Simulation summary

When a (11-20) surface slab of RhCo3Pt (~8 Å thick, outermost Rh replaced by Ir) is calculated with r2SCAN, the density of electronic states g(E) within roughly 0.2 eV on either side of the Fermi level is 0.914 states/eV per atom, the spin polarisation near the Fermi level is -45.73 % and the largest atomic spin magnetic moment is 2.159 Bohr magnetons. We ran vdW-DF3-opt2 on CrB-type SrGe (001) (10.3-Å-thick slab) and found that its density of electronic states g(E) within roughly 0.2 eV on either side of the Fermi level is 0.418 states/eV per atom.